First-principles data

tetragonal Cd5SSe4 (space group I4/m, No. 87) | r2SCAN meta-GGA | formation enthalpy: -0.66 eV/atom
trigonal SrBa2Te3 (space group P-3m1, No. 164) | r2SCAN meta-GGA | formation enthalpy: -2.09 eV/atom
rhombohedral Pt2SSeTe2 (space group R3m, No. 160) | BEEF-vdW | formation enthalpy: -0.01 eV/atom
TaSiP (space group P4/nmm) | DFT (PBEsol) | formation enthalpy: -0.71 eV/atom